At the LDA level, a two-dimensional crystal of GeBi₂SeTe₃ (remark: doubtful: it includes the strain energy of another functional's geometry) shows a formation enthalpy of -0.07 eV per atom.
At the PBE level, TaNbAsP [Pmn2₁] (2/2 superlattice) shows a formation enthalpy of -0.80 eV per atom.
According to PW91, ZrTiGe2 [Pmn21] has a formation enthalpy of -0.67 eV per atom.
At the LDA level, ZrTiCl2F2 [P-6m2] (1 + 1 superlattice) shows a formation enthalpy of -2.10 eV per atom.
At the PBE+D3(BJ) level, W2ReMoSe8 [P-6m2] (1 + 1 superlattice) shows a formation enthalpy of -0.47 eV per atom.
At the PBE+D2 level, NbMoS₄ [P6̄m2] (remark: doubtful: it includes the strain energy of another functional's geometry) shows a formation enthalpy of -0.98 eV per atom.
According to LAK, SrTl₂ [P6₃/mmc] (remark: doubtful: it includes the strain energy of another functional's geometry) has a formation enthalpy of -0.20 eV per atom.
According to PET-OMat-S (machine-learned potential), Mn₆AgZnC₂ [P4/mmm] has a formation enthalpy of -0.01 eV per atom.